DFT results

crystal	symmetry	system	functional	remark	substitutional energy [eV]
Pd5Cu3	Cmmm	lithium-on-copper substitution (LiCu) (next to 2 Cu and 10 Pd), substituted fraction x = 1/12	PET-MAD-S 1.6 (machine-learned potential)	-	-0.85
inverse spinel iron(II,III) oxide	-	zirconium-on-iron substitution (ZrFe) (4-fold site), substituted fraction x = 1/12	HSE06	doubtful: it includes the strain energy of another functional's geometry	-4.76
Ag2HgSe2	P-1	gold-on-silver substitution (AuAg), substituted fraction x = 1/14	HSE06	doubtful: it includes the strain energy of another functional's geometry	0.04
CdHg2STe2	Cm	Zn substituting for Cd, 1 in 6	r²SCAN+D3(BJ)+SOC	doubtful: it includes the strain energy of another functional's geometry	-0.06
Hf2Zr3S7Se3	-	Sn substituting for Hf (next to 2 S and 4 Se) in a sheet, 1 in 4	vdW-DF-C09	doubtful: it includes the strain energy of another functional's geometry	3.75
YZnIn2	P4/mmm	Sc substituting for Y, 1 in 8	LDA	doubtful: it includes the strain energy of another functional's geometry	0.28
spinel nickel germanate	-	aluminum-on-nickel substitution (AlNi), substituted fraction x = 1/8	HSE06	doubtful: it includes the strain energy of another functional's geometry	-1.34
chalcopyrite silver aluminum sulfide	-	bismuth-on-silver substitution (BiAg), substituted fraction x = 1/8	LDA	doubtful: it includes the strain energy of another functional's geometry	2.34
CaGe2O5	P-1	rhenium-on-calcium substitution (ReCa), substituted fraction x = 1/4	PBEsol	-	9.83
Cu2B2SSe3	C2	tellurium-on-sulfur substitution (TeS), substituted fraction x = 1/4	PBEsol	-	1.52
Ta4MoSi3C8	P3m1	germanium-on-carbon substitution (GeC) (site 4 of 8), substituted fraction x = 1/24	PBEsol	-	0.23
LaCuSe2	P2_1/c	antimony-on-selenium substitution (SbSe) (3-fold site), substituted fraction x = 1/16	vdW-DF-cx	doubtful: it includes the strain energy of another functional's geometry	2.10
Ti6Ni7Al16	Fm-3m	Fe substituting for Ni (site 1 of 2), 1 in 7	HSE06	-	1.93
Zr2TaMoC4	P1	Sc substituting for Ta, 1 in 4	BLYP	doubtful: it includes the strain energy of another functional's geometry	-0.65
Li2PbF6 (lithium hexafluoroplumbate)	R3	manganese-on-lithium substitution (MnLi) (site 1 of 2), substituted fraction x = 1/8	PBEsol	-	0.79
Zr5Al2Sb	Fmmm	bismuth-on-antimony substitution (BiSb), substituted fraction x = 1/4	optPBE-vdW	doubtful: it includes the strain energy of another functional's geometry	0.84
CsTi5Se8	C2/m	bismuth-on-selenium substitution (BiSe) (site 3 of 4), substituted fraction x = 1/16	PET-OMAD-S (machine-learned potential)	-	2.39
ScIn2Al2N5	Imm2	boron-on-aluminum substitution (BAl), substituted fraction x = 1/10	r2SCAN	-	2.92
UAsTe	P4/nmm	selenium-on-tellurium substitution (SeTe), substituted fraction x = 1/8	r2SCAN	doubtful: it includes the strain energy of another functional's geometry	-0.83
SrPd3CuB	P6/mmm	silver-on-palladium substitution (AgPd), substituted fraction x = 1/18	r2SCAN	-	1.28
Zn$_{2}$CdTe$_{3}$	#20	boron-on-zinc substitution (site 2 of 2), 1 in 8	GAM	doubtful: it includes the strain energy of another functional's geometry	3.56
Ca2Ni3AlSi4	P-4m2	Sn substituting for Al, 1 in 4	PET-MAD-S 1.6 (machine-learned potential)	-	1.08
In5AlSb6	P3m1	As substituting for Sb (site 4 of 6), 1 in 18	N12	doubtful: it includes the strain energy of another functional's geometry	-0.02
Ca3Cu3Zn8	C2/m	nickel-on-zinc substitution (NiZn) (5-fold site), substituted fraction x = 1/16	PET-OMat-S (machine-learned potential)	-	0.24